First-principles data

We ran LDA on a 5-layer stack of WSe2 in AbA BcB CbC BaB AbA stacking (sites labeled bottom to top, uppercase for anions and lowercase for cations) (remark: not checked against measurements; the LDA lacks long-range dispersion) and found that its interlayer binding energy (per interface) is 12.94 meV/Å².

We ran LDA on a 5-layer stack of BN in Ab Bc Ca Bc Ca stacking (sites labeled bottom to top, uppercase for anions and lowercase for cations) (remark: not checked against measurements; the LDA lacks long-range dispersion) and found that its interlayer binding energy (per interface) is 10.29 meV/Å².

When a 5-layer stack of WS2 in AbA CaC BcB CbC BcB stacking (sites labeled bottom to top, uppercase for anions and lowercase for cations) is calculated with LDA (remark: not checked against measurements; the LDA lacks long-range dispersion), the interlayer binding energy (per interface) is 12.38 meV/Å².

We ran rev-vdW-DF2 on the AcBbA BcCaB → AcBbA CaAbC sliding pathway of bilayer α-In$_{2}$Se$_{3}$ with its four-coordinate sides face to face (strain: +1% biaxial, stacking order: bottom → top, anions: uppercase) (remark: not checked against measurements; a layer's own planes slip at some shifts, so it may keep its form only by symmetry; sensitive to the choice of valence shells) and found that its interlayer binding energy is 15.72 meV/Å² and its peak interlayer shear stress is 319 MPa.